Calculated properties

Q: What does SevenNet-l3i5 (machine-learned potential) give for Cs6TeSO8F2 (F-43m) (remark: doubtful: the cell and its end members may not have kept one structure)?
A: The mixing enthalpy with respect to P4̄3m Cs₃TeO₄F and P4̄3m Cs₃SO₄F is 7.981 meV per atom.